1. wurtzite MgO in P63mc, No. 186, P = 3 GPa: SCAN electron effective mass 0.38 m_e
2. BaHfSi3O9 in P-6c2, No. 188, +1.6% (0001) biaxial strain: BLYP electron effective mass 0.66 m_e
3. Ge4SSe3 in Pm, +3.6% biaxial strain in the (001) plane: rev-vdW-DF2 electron effective mass 0.27 m_e
4. Pb3Cl5Br in Cmc21, No. 36, P = 4.5 GPa: BLYP (remark: doubtful) electron effective mass 0.69 m_e